Simulation summary

the gas-phase ligand exchange Hf(CH3)I3 + Al(CH3)3 → Hf(CH3)2I2 + Al(CH3)2I by ωB97X-D3(BJ) => d(Hf-I) for the reacting bond of reactant 1 2.66 Å, MBO(Hf–I) for the reacting bond in the first reactant 1.20, net charge on the Hf atom in reactant 1 by Hirshfeld partitioning 0.49 e, Al–C interatomic distance for the bond undergoing reaction in the second reactant 1.96 Å, Al–C Mayer bond order in the second reactant (reacting bond) 1.05, net atomic charge of Al in the second reactant from Hirshfeld analysis 0.59 e
gas-phase adduct of HfFI3 with HF preceding protonolysis to HfF2I2 and HI, singlet by ωB97X-D3(BJ) => Hf-I bond length (bond that breaks during the reaction) 2.72 Å, Mayer bond index of the Hf-I bond that the reaction cleaves 0.97, H-F bond length (bond that breaks during the reaction) 0.95 Å, Mayer bond index of the H-F bond that the reaction cleaves 0.87, Hf-F bond distance (bond that forms during the reaction) 2.45 Å, Mayer bond order of the new Hf–F bond made by the reaction 0.23